Simulation summary

substitutional Ti_Zr in the a-ZrO2-based stack between TiN(001) electrodes, O excess 5.2 nm⁻², site coordinated to 1 N and 6 O, 2.3 Å from the electrode's surface plane at interface 1, 8.6×10¹³ cm⁻² | GGA-PBEsol (remark: one site in one model; includes a wider rearrangement of the stack; not checked against measurements) | formation energy at the electrode's Fermi level (against hcp Ti and hcp Zr) 1.25 eV
β-N4Si3, interstitial O complexed with interstitial O, M_tot = 0 μ_B at q = -2, M_tot = 1 μ_B at q = -3, metastable state at q = -2 | HISS (remark: a lower electronic state was found; one charge is never the lowest (negative U); the pair isn't bound at some charges; from an extrapolated curve; such values missed their lab check) | relaxation energy (charge -3, from the geometry of charge -2) 4.47 eV | Huang Rhys factor (charge -3, from the geometry of charge -2) 100
4H-SiC [P63mc], interstitial Ru, net spin 1 μB at charge +1 and 0 μB at charge 0, in a metastable form at charge +1 | HISS + one-dimensional multiphonon theory with HSE06 coupling (remark: one charge is never the lowest (negative U); from an extrapolated curve; other routes probably dominate; depends on where the coupling is taken; such values missed their lab check badly, and real capture can be far faster) | direct multiphonon capture cross-section at 300 K (hole capture at charge 0) 1e-22 cm²
gas-phase dissociative electron attachment e⁻ + CrO2(OiPr)2 → CrO2(OiPr) + OiPr⁻ | ωB97M-V//ωB97X-D3(BJ) (remark: not checked against measurements; the double hybrid and the other functionals disagree) | thermochemical threshold energy at 0 K 1.18 eV
interstitial Si near the interface of SiO2 on Si(001) (model 3), 2.3 Å into the amorphous SiO2 from interface 1, bonded to 2 O + 2 Si at charge +2, bonded to 3 Si at charge -2 | r²SCAN (remark: one site in one model; shallow levels aren't counted; includes a wider rearrangement of the stack; the defect moves or rebonds away from this site) | stable charge across the gap of Si 0.00 e
amorphous 2:1:3 indium-gallium-zinc oxide, O atom (bonded to 2 In and 2 Zn at 1.90 to 2.21 Å), melt-quench model no. 6, without defects | LAK on r2SCAN geometries (remark: such values missed their lab check; a learned potential made the glass) | quadrupole coupling C_Q of ¹⁷O 3.07 MHz
α-GaN, Ga-site W, charge +2, spin 1/2, about Cs symmetry, nucleus: N with 1 W at 1.93 Å and 3 Ga at 2.01 to 2.03 Å, 1.93 Å from the atom with the most spin | r2SCAN on HSE06 geometries | quadrupole coupling eQVzz/h of ¹⁴N 0.69 MHz | net spin on the atom (in its Voronoi cell) 0.046 electrons
Ge(100)-(2×1), with one Br on each dimer atom, etch step (*Ge)2GeBr2 + HCl(g) → (*Ge)GeBr2Cl + *GeH (HCl breaking the Ge-Ge back bond; once the site has reacted with 1 Br2), 1.28 nm² cell | transition-state theory on RPBE//r2SCAN+rVV10 (remark: r2SCAN+rVV10 missed its lab check on barriers; includes the strain of a crowded layer; one ligand starts as a bridge to another atom; other bonds change too) | log10 of the rate of crossing the barrier in s⁻¹ (from the gas at 1 Torr, per free site, 25 °C) -16.2 | log10 of the rate of crossing the barrier in s⁻¹ (from the gas at 1 Torr, per free site, 250 °C) -7.9 | log10 of the rate of crossing the barrier in s⁻¹ (from the gas at 1 Torr, per free site, 600 °C) -3.4